Task: estimate the r²SCAN result for UCr$_4$C$_4$ [I4/m].
Answer: V$_{zz}$ at the Cr nucleus -3.19 ×10²¹ V/m², electric field gradient asymmetry η at the chromium nucleus 0.48, magnitude of e²qQ/h at the Cr site 11.6 MHz, highest zero-field quadrupole resonance frequency of the Cr nuclei 6.00 MHz, V$_{zz}$ at the C nucleus 0.88 ×10²¹ V/m² and electric field gradient asymmetry η at the carbon nucleus 0.14

Task: estimate the r2SCAN+rVV10 result for BiAl2Te4 [#126].
Answer: per-atom electron population of the occupied Bi(6s) states 2.0, occupied Bi 6s band center relative to the valence band maximum -10.43 eV, per-atom electron population of the occupied Bi(6p) states 2.7, occupied Bi 6p band center relative to the valence band maximum -2.55 eV, per-atom electron population of the occupied Al(3p) states 1.8 and per-atom electron population of the occupied Te(5s) states 1.7

Task: estimate the r²SCAN result for Ti8C3O3N [R-3m].
Answer: Im ε$_{inter}$ at ħω = 0.5 eV 94, Im ε$_{inter}$ at ħω = 0.75 eV 41, Im ε$_{inter}$ at ħω = 1 eV 32, Im ε$_{inter}$ at ħω = 1.25 eV 23, Im ε$_{inter}$ at ħω = 1.5 eV 19 and Im ε$_{inter}$ at ħω = 2 eV 13

Task: estimate the r²SCAN result for monoclinic gadolinium molybdate.
Answer: single-crystal elastic constant C44 26.6 GPa, single-crystal elastic constant C55 30.0 GPa, single-crystal elastic constant C66 40.7 GPa, single-crystal elastic constant C15 -0.4 GPa, single-crystal elastic constant C25 -2.2 GPa and single-crystal elastic constant C35 8.0 GPa

Q: What does HSE give for Sr4Ta2O9 [Pbcn]?
A: The calculated minimum vertical gap between the valence and conduction bands is 5.74 eV, the calculated E$_g$ (with SOC) is 5.74 eV and the calculated spin-orbit-corrected direct band-gap energy is 5.74 eV.
In the lab, Sr4Ta2O9 (cubic) shows a band gap of 4.81 eV (powder).

Q: What does HSE give for molysite (FeCl3) [R-3]?
A: The magnitude of the largest Fe magnetic moment within atomic spheres is 4.11 μ_B and the magnitude of the largest Cl magnetic moment within atomic spheres is 0.21 μ_B.
In experiments on FeCl3 (R-3), the ordered moment is 4.3 μB (for Fe, 4.2 K).

Q: What does r²SCAN give for Sc3Zr3MnAs2 [P-62m]?
A: The ΔE$_f$ is -0.7 eV atom⁻¹.

Task: estimate the r²SCAN result for La$_4$Al$_2$O$_9$ [P2$_1$/c].
Answer: ∂E$_g$/∂p 27.1 meV/GPa, calculated ∂E$_g$/∂(ln V) -3.18 eV, calculated volume deformation potential of the minimum direct band gap -3.20 eV and B 117 GPa

Q: What does r²SCAN give for Ta2NbPd [P4/mmm] (remark: metallic, and in good metals electrons carry most of the heat)?
A: The bulk-to-shear modulus ratio is 3.46, the longitudinal sound velocity v$_L$ is 4.56 km/s, the shear-wave speed c$_s$ is 2.08 km/s, the v$_m$ is 2.35 km/s, the characteristic Debye temperature Θ is 271 K and the theoretical minimum κ$_L$ is 0.73 W/m-K.

Q: What does r²SCAN give for Mg5PdAg4 [P4/mmm]?
A: The Pd 4d PDOS at E$_F$ (states/eV/Pd atom) is 0.17 and the Ag 4d PDOS at E$_F$ (states/eV/Ag atom) is 0.028.

Task: estimate the r2SCAN shifted to the HSE06 gap result for Li3Sc3HfSe8 [R-3m].
Answer: ordinary refractive index at 589 nm 3.18 and RI at 589 nm (along c) 2.72

Q: What does r2SCAN+rVV10 give for InAsSe$_3$ [Cmc2$_1$]?
A: The effective mass of electrons along the crystallographic a axis is 0.15 m_e, the electron effective mass along b is 0.32 m_e and the c-axis electron effective mass is 0.57 m_e.

Task: estimate the r2SCAN+U+rVV10 shifted to the HSE06 gap result for RbMnPuCl6 [#163].
Answer: ordinary refractive index at 589 nm 1.65 and RI at 589 nm (along c) 1.62

Task: estimate the r²SCAN result for Rb2Mg(SeO4)2·6H2O [P21/c].
Answer: magnitude of e²qQ/h at the Mg site 4.76 MHz, highest zero-field quadrupole resonance frequency of the Mg nuclei 1.39 MHz, V$_{zz}$ at the Se nucleus -1.51 ×10²¹ V/m² and electric field gradient asymmetry η at the selenium nucleus 0.75

Q: What does r²SCAN give for FePd$_5$Au$_2$ [I4/mmm]?
A: The V$_{zz}$ at the Fe nucleus is -2.32 ×10²¹ V/m² and the electric field gradient asymmetry η at the iron nucleus is 0.00.

Task: estimate the r2SCAN+rVV10 result for Ta$_3$PoI$_7$ [P3m1].
Answer: effective mass of conduction electrons within the a–b plane 2.3 m_e and c-axis electron effective mass 0.60 m_e